Simulation summary

crystal, symmetry, case, theory, density of states within about 0.4 eV of the Fermi energy [states/eV per atom]
Ti2SiAs3, No. 115, "Ta incorporated on the Ti sublattice (TaTi), 1 in 8", DFT-r2SCAN, 0.310